We ran HISS on self-trapped holes (a peroxide at charge +2) in amorphous In-Ga-Zn oxide (In:Ga:Zn = 3:1:1) (on atoms within a few Å of an O site at the top of the valence band, originally bonded to Zn at 1.93 Å, In at 2.15 Å, In at 2.22 Å, In at 2.26 Å) (remark: a learned potential made the glass; not checked against measurements, and a related check on crystals missed; one site in one model) and found that its trap depth Ec − Et (2+/0) is 1.80 eV and its trap level Et − Ev (2+/0) is 1.43 eV.
When N on O's site in amorphous InGaZnO4 of low density (5.53 g/cm³) (at an O site originally bonded to Ga at 1.86 Å, Zn at 1.94 Å, In at 2.32 Å, In at 2.40 Å) is calculated with HSE06 (relaxed in HSE06) (remark: a learned potential made the glass; not checked against measurements, and a related check on crystals missed; one site in one model), the trap depth Ec − Et (0/-) is 1.12 eV and the trap level Et − Ev (0/-) is 1.56 eV.